Simulation summary

Task: estimate the DFT (r2SCAN) result for LiBF4 (lithium tetrafluoroborate) (Cmcm, orthorhombic).
Answer: optical permittivity ε_opt 1.84, wavenumber of the softest optical phonon 107 cm^-1, highest zone-centre phonon wavenumber with the longitudinal-optical (LO) correction 1209 cm^-1 and 1/ε∞ − 1/ε_0 0.370